reaction RuO(chd)* → Ru(chd)* + O* on Ru(10-15), chd: 1,3-cyclohexadiene / rev-vdW-DF2 (remark: this method missed its lab check) / reaction barrier measured from the adsorbed reactant 0.66 eV
reaction Ti(CH3CH(CH3)O)4* → Ti(CH3CH(CH3)O)3(CH3C(CH3)O)* + H* on Si-terminated C54-TiSi2(111) / r²SCAN+rVV10//rev-vdW-DF2 (remark: the same calculation in rev-vdW-DF2 missed its lab check; DFT didn't follow the whole path) / reaction barrier measured from the adsorbed reactant 1.13 eV / TS energy vs. gas-phase reactant -0.87 eV
the reaction HN(CH3)2* → N(CH3)2* + H* on Si-terminated Mo3Si(110) / RPBE//rev-vdW-DF2 / reaction barrier measured from the adsorbed reactant 1.23 eV / TS energy vs. gas-phase reactant 0.85 eV
CF3C(O)2CHC(CF3)O* → CHC(CF3)O* + CF3C(O)O* on Rh(211) / rev-vdW-DF2 (remark: this method missed its lab check) / reaction barrier measured from the adsorbed reactant 0.53 eV